Calculated properties

[PBEsol] ordered In₀.₂Ga₀.₈P [I4̄, #82]: density = 4.328 g/cm3, average nearest-neighbor distance ⟨dNN⟩ = 2.374 Å, unit cell dimension a = 8.727 Å, cell length c = 5.527 Å, mean distance between the phosphorus site and the 4 closest atoms = 2.393 Å
[PBE] Ba₂ZrRuO₆ [C2/m, #12]: density = 6.490 g/cm3, average nearest-neighbor distance ⟨dNN⟩ = 2.190 Å, unit cell dimension a = 11.03 Å, length of lattice vector b = 3.303 Å, cell length c = 7.906 Å, angle between the a and c axes of the conventional cell = 90.59 deg
[PBEsol] indium nitride [F4̄3m, #216], uniaxial strain ∥ [110]: -1.5%: density = 6.930 g/cm3, average nearest-neighbor distance ⟨dNN⟩ = 2.155 Å, minimum distance from In to its nearest neighbors = 2.155 Å, longest In–neighbour distance in the first coordination sphere = 2.158 Å, mean transverse normal strain = 0.476 %; vs expt.: unstrained InN (cubic, F-43m): density = 6.97 g/cm³ (X-ray)
[r2SCAN] Al₅NP₂As₂ [R3m, #160]: density = 3.108 g/cm3, average nearest-neighbor distance ⟨dNN⟩ = 2.249 Å, unit cell dimension a = 3.789 Å, cell length c = 46.52 Å, average first-shell bond length around the Al site = 2.315 Å
[r2SCAN] lanthanum niobate [P4̄m2, #115]: density = 6.505 g/cm3, average nearest-neighbor distance ⟨dNN⟩ = 2.154 Å, unit cell dimension a = 3.619 Å, cell length c = 5.764 Å, mean distance between the lanthanum site and the 4 closest atoms = 2.285 Å; vs expt.: LaNbO4 (monoclinic, C2/c): density = 5.906 g/cm³ (powder, X-ray density, XRD unit cell)
[r2SCAN] In4P2BiSb [Cm]: density = 5.701 g/cm3, average nearest-neighbor distance ⟨dNN⟩ = 2.644 Å, unit cell dimension a = 14.82 Å, length of lattice vector b = 4.428 Å, cell length c = 7.680 Å, angle between the a and c axes of the conventional cell = 99.91 deg
[PBEsol] LaPd₂Si [R3̄m, #166]: density = 8.020 g/cm3, average nearest-neighbor distance ⟨dNN⟩ = 2.665 Å, unit cell dimension a = 4.226 Å, cell length c = 15.25 Å, mean distance between the palladium site and the 6 closest atoms = 2.628 Å
[PBE] LaNiAl [P6̄2m, #189]: density = 6.130 g/cm3, average nearest-neighbor distance ⟨dNN⟩ = 2.787 Å, unit cell dimension a = 7.134 Å, cell length c = 4.141 Å, mean distance between the lanthanum site and the 11 closest atoms = 3.159 Å
[r2SCAN] ordered Ge₀.₂Sn₀.₈S₀.₄Te₀.₆ [I4mm, #107]: density = 5.697 g/cm3, average nearest-neighbor distance ⟨dNN⟩ = 2.795 Å, unit cell dimension a = 4.332 Å, cell length c = 30.89 Å, mean distance between the germanium site and the 5 closest atoms = 2.958 Å
[PBEsol] strontium hafnate [P4mm, #99]: density = 7.583 g/cm3, average nearest-neighbor distance ⟨dNN⟩ = 2.185 Å, unit cell dimension a = 4.094 Å, cell length c = 4.104 Å, mean distance between the hafnium site and the 6 closest atoms = 2.050 Å; vs expt.: SrHfO3 (orthorhombic perovskite, Pnma): density = 7.6 g/cm³
[PBE+D3(BJ)] ordered WReSe₃.₅Te₀.₅ [P3m1, #156]: density = 9.731 g/cm3, average nearest-neighbor distance ⟨dNN⟩ = 2.542 Å, unit cell dimension a = 3.325 Å, cell length c = 25.32 Å, mean distance between the rhenium site and the 6 closest atoms = 2.515 Å
[PBE] CaLaAl8 [Cmmm]: density = 3.072 g/cm3, average nearest-neighbor distance ⟨dNN⟩ = 2.753 Å, unit cell dimension a = 6.190 Å, length of lattice vector b = 11.13 Å, cell length c = 6.192 Å, mean distance between the lanthanum site and the 16 closest atoms = 3.443 Å
[LDA] AlCdInO₄ [R3m, #160]: density = 6.317 g/cm3, average nearest-neighbor distance ⟨dNN⟩ = 1.980 Å, unit cell dimension a = 3.290 Å, cell length c = 26.77 Å, mean distance between the aluminum site and the 5 closest atoms = 1.882 Å
[PBE] rock-salt germanium monosulfide [Fm3̄m, #225]: density = 4.335 g/cm3, average nearest-neighbor distance ⟨dNN⟩ = 2.717 Å, unit cell dimension a = 5.434 Å, mean distance between the sulfur site and the 6 closest atoms = 2.717 Å; vs expt.: GeS (amorphous): density = 3.31 g/cm³ (freshly precipitated powder)
[PBE] ScIrSi₃ [I4mm, #107]: density = 6.481 g/cm3, average nearest-neighbor distance ⟨dNN⟩ = 2.455 Å, unit cell dimension a = 4.093 Å, cell length c = 9.832 Å, mean distance between the scandium site and the 17 closest atoms = 3.181 Å
[PBE] CaMn₅Ir₂ [Amm2, #38]: density = 9.120 g/cm3, average nearest-neighbor distance ⟨dNN⟩ = 2.657 Å, unit cell dimension a = 4.454 Å, length of lattice vector b = 6.027 Å, cell length c = 9.485 Å, mean distance between the calcium site and the 12 closest atoms = 2.883 Å